YCrIrO6 (P-31c, no. 163), at 600 K
functional: r2SCAN+U
lattice thermal conductivity κ_L in the a direction: 4.1 W/m·K
lattice thermal conductivity along the b axis: 4.1 W/m·K
lattice part of the thermal conductivity along c: 3.3 W/m·K

BaGa2SiS6 (P1)
functional: DFT-r2SCAN
remark: signs depend on the cell's orientation
electro-optical coefficient r23: -0.54 pm/V
electro-optical coefficient r41: 0.54 pm/V
electro-optical coefficient r63: 0.52 pm/V
electro-optical coefficient r52: 0.49 pm/V
electro-optical coefficient r42: -0.40 pm/V
electro-optical coefficient r53: 0.36 pm/V

Mg3Mn2O8 (Cmce, no. 64)
functional: r2SCAN+U
Mg RMS displacement per axis at 0 K: 0.051 angstrom
Mn RMS displacement per axis at 0 K: 0.037 angstrom
O RMS displacement per axis at 0 K: 0.056 angstrom

Ta2AlC MAX phase, at 300 K
functional: DFT-r2SCAN
median velocity of phonons carrying heat along the best-conducting direction: 1.9 km/s
median lifetime of heat-carrying phonons along the direction of highest thermal conductivity: 43 ps

Ag3BiS3 (R3c, no. 161)
functional: HSE06 with spin–orbit coupling
intrinsic carrier concentration n_i at T = 900 K: 3.1e+16 per cm³

double perovskite LiSm2IrO6
functional: DFT-r2SCAN
enthalpy of formation: -2.6 eV per atom

chalcopyrite BeSiP2, free holes
functional: r2SCAN with spin–orbit coupling
S (300 K, doping 1e+18 cm⁻³): 543 uV/K
S (300 K, doping 1e+19 cm⁻³): 348 uV/K
S (300 K, doping 1e+20 cm⁻³): 170 uV/K
S (300 K, doping 1e+21 cm⁻³): 47 uV/K

NaLiAl2Te4 (I-4), at 300 K
functional: r2SCAN+rVV10
heat-carrier mean free path (median): 18 nm
median heat-carrier speed: 1.5 km/s
thermal-conductivity-weighted median phonon lifetime: 12 ps

CdInAsS (R3m), at 600 K
functional: r2SCAN+rVV10
50% quantile of the κ_L-weighted phonon frequency distribution: 35 cm⁻¹
90% quantile of the κ_L-weighted phonon frequency distribution: 77 cm⁻¹

HgGeTe (P3m1), electrons
functional: r2SCAN with spin–orbit coupling
remark: The undoped crystal's own electrons and holes change the coefficient by 10 μV/K or more up to 10²¹ per cm³ at 300 K, up to 10²¹ at 600 K and up to 10²¹ at 900 K, and the second set's often at heavier doping and lower temperature too. Those values hang on the overlap, and on giving electrons and holes the same relaxation time. r2SCAN can close a real gap. HSE06 gives these bands no gap
S (600 K, doping 1e+18 cm⁻³): -11 uV/K
S (600 K, doping 1e+19 cm⁻³): -11 uV/K
S (600 K, doping 1e+20 cm⁻³): -11 uV/K
S (600 K, doping 1e+21 cm⁻³): -10 uV/K

YAgTe2 (P-42_1m, no. 113)
functional: r2SCAN+rVV10
convex hull distance ΔE_hull: 2 meV/atom
cohesive energy of the solid: 4.21 eV per atom
density: 6.40 g/cm3
DFT+SOC formation energy: -1.073 eV per atom
lab value: density 6.45 g/cm³ (tetragonal, AgGdTe2 type, X-ray)

SrSnTeO6 (P312, no. 149)
functional: DFT-r2SCAN
remark: signs depend on the cell's orientation
second-order nonlinear coefficient d22: 0.50 pm/V